Calculated properties

amorphous SiO2 with 4.1 OH per nm², band of the antisymmetric Si-C stretch of CH3 bonded to Si (mixed with the rock of CH3 bonded to Si; skeletal bend at Si bonded to two C, N and O; one mode per cell) at the reacting site after the step O-H* + SiMe3(NEt2) → O-SiMe2(NEt2)* + CH4, 1.5 nm² cell / r2SCAN+rVV10 (remark: not checked against measurements; one small patch, and a learned potential made the glass; the product may have lower forms) / IR intensity per cell with the field normal to the surface 0.4 km/mol
bare Si(100), with buckled dimers (p(2×2)), band of the Hf-Cl stretch of Cl bonded to Hf (the higher in wavenumber of 2 such; one mode per cell) at the reacting site before the step HfCl3* → HfCl2* + Cl* (earlier: HfCl4 dissociates at its bond to Cl), 1.2 nm² cell / PBEsol (remark: not checked against measurements; rough, from few k-points) / IIR per cell (in-plane, x + y) 18 km/mol
β-Si3N4(0001) with 6.0 NH2 and 6.0 NH per nm², band of the bend of NH bonded to two Si (the higher in wavenumber of 2 such; one mode per cell) at the reacting site after the step Ru(dmbd)(CO)3 → Ru(dmbd)(CO)2* + CO (dmbd = 2,3-dimethylbutadiene), 1.5 nm² cell / r2SCAN+rVV10 (remark: not checked against measurements; the product may have lower forms) / IR intensity per cell with the field normal to the surface 10 km/mol